Computed values

tetragonal MnTa₄W₃ in P4/mmm, tetragonal was studied in DFT (r2SCAN), where its 11 component of the elastic stiffness tensor in Voigt notation equals 397 GPa, its 12 component of the elastic stiffness tensor in Voigt notation equals 197 GPa, its 13 component of the elastic stiffness tensor in Voigt notation equals 173 GPa, its 33 component of the elastic stiffness tensor in Voigt notation equals 414 GPa, its 44 component of the elastic stiffness tensor in Voigt notation equals 82.4 GPa and its 66 component of the elastic stiffness tensor in Voigt notation equals 75.5 GPa. tetragonal AgCa₄Sn₃ in P4/mmm, tetragonal was studied in DFT (r2SCAN), where its DOS at the Fermi level (SOC included) equals 0.31 per eV per atom. Mn2Fe2Ni2GaAl in P-4m2 was studied in DFT (r2SCAN), where its closest Mn–Ni contact distance equals 2.49 Å, its closest Ni–Al contact distance equals 2.49 Å, its closest Fe–Ga contact distance equals 2.50 Å and its closest Mn–Fe contact distance equals 2.50 Å. Within DFT (r2SCAN), tetragonal MgMn₃Pd₁₂ in P4/mmm, tetragonal is found to have a closest Mn–Pd contact distance of 2.75 Å, a shortest Pd–Pd distance of 2.75 Å and a closest Mg–Pd contact distance of 2.76 Å. Within DFT (r2SCAN), tetragonal ordered Hf₀.₂Ti₀.₈Ru in P4/mmm, tetragonal is found to have a 11 component of the elastic stiffness tensor in Voigt notation of 438 GPa, a 12 component of the elastic stiffness tensor in Voigt notation of 113 GPa, a 13 component of the elastic stiffness tensor in Voigt notation of 120 GPa, a 33 component of the elastic stiffness tensor in Voigt notation of 439 GPa, a 44 component of the elastic stiffness tensor in Voigt notation of 89.5 GPa and a 66 component of the elastic stiffness tensor in Voigt notation of 89.3 GPa. orthorhombic B₂CeFO₄ in Pbca, orthorhombic was studied in hybrid DFT (HSE06), where its theoretical energy gap equals 4.66 eV. monoclinic AsLiO₃ in C2/c, monoclinic was studied in DFT (r2SCAN), where its closest As–O contact distance equals 1.64 Å and its closest Li–O contact distance equals 1.93 Å. Within DFT (r2SCAN), orthorhombic FeRh₆Zn₅ in Immm, orthorhombic is found to have a volume per atom of 13.3 Å³/atom.